Computed values

Calculations on Pb2La4I3 (P-3m1) with r2SCAN+rVV10 yield a density of 6.51 g/cm³, an energy above competing phases of 14 meV/atom, a cohesive energy of 4.31 eV/atom and a states at Fermi level of 0.28 per eV per atom.

With DD-RSH-CAM with spin-orbit coupling, we obtain for Lu2ZrO5 (Cmcm, orthorhombic) a calculated excess of the least direct gap over the band gap by DD-RSH-CAM of 0.14 eV.

Calculations on La2CuBi4 (P-4m2, tetragonal) with DFT (r2SCAN) yield a bulk modulus of 58 GPa.

With DFT (r2SCAN), we obtain for the (01-12) surface of Mg3Ir2In2 (R-3m) a work function of 3.66 eV.

Calculations on Ca3MoN4 (Pmn21, orthorhombic) with DFT (r2SCAN) yield a lattice thermal conductivity in its best direction at 300 K by the Boltzmann equation in r2SCAN of 14.14 W/(m K).

Calculations on ordered CdTe0.5S0.5 (I-42d, tetragonal) with r2SCAN+rVV10 yield an energy of formation of -0.63 eV per atom.

With DFT (r2SCAN), we obtain for elpasolite Cs2NaInCl6(100) surface a surface energy of 0.24 J/m².

With DFT (r2SCAN), we obtain for MgPdAu4 (C2/m) a mean ε2 of the transitions between bands from 800 to 2500 nm of 24.9, a mean absorption of a small sphere in water from 700 to 1350 nm of 4.3 μm² per μm³ and a mean absorption of a small sphere in water from 400 to 700 nm of 24.1 μm² per μm³.

With Meep, on r2SCAN+U, we obtain for NiWO4 (P2/c, monoclinic) (gap: own, wavelength: 365, period: 100, width: 30, height: 150) a wire-grid extinction ratio at 365 nm of 3.1 dB and a wire-grid transmittance at 365 nm of 92 %.

Calculations on Ge2Te3 (C2/m, monoclinic) with G0W0 with spin-orbit coupling yield a calculated band gap of 1.39 eV.

With anisotropic Eliashberg theory in r2SCAN, we obtain for Zr3Rh3Ga (Cmcm) a superconducting temperature by anisotropic Eliashberg theory in r2SCAN of 2.1 K.

Calculations on Lu3Os (Pnma, orthorhombic) with linear response in r2SCAN yield an electron-phonon coupling λ of 0.32.

Calculations on BaY2NiO5 (Immm) with r2SCAN+U (remark: without scattering by spins) yield a lattice thermal conductivity along a at 300 K by the Boltzmann equation in r2SCAN+U of 3.98 W/(m K), a lattice thermal conductivity along b at 300 K by the Boltzmann equation in r2SCAN+U of 3.38 W/(m K), a lattice thermal conductivity along c at 300 K by the Boltzmann equation in r2SCAN+U of 2.67 W/(m K), a lattice thermal conductivity in its best direction at 300 K by the Boltzmann equation in r2SCAN+U of 3.98 W/(m K) and a mean lattice thermal conductivity with one isotope of each element at 300 K by the Boltzmann equation in r2SCAN+U of 3.35 W/(m K).

With phonons at Γ and the response to a field (r2SCAN), we obtain for ordered Hg0.25Zn0.75S (Pmn21, orthorhombic) a static permittivity, as AMSET was given it of 10.4 and a polar phonon's effective energy of 31 meV.

Calculations on Y3ScS6 (R-3, rhombohedral) with r2SCAN+rVV10 yield a volume of 24.3 Å³ per atom.

With Meep, on r2SCAN+rVV10 with the gap of HSE06, we obtain for In2GeTe (I-42d, tetragonal) a wire-grid extinction ratio at 365 nm of 31.6 dB and a wire-grid transmittance at 365 nm of 64 %.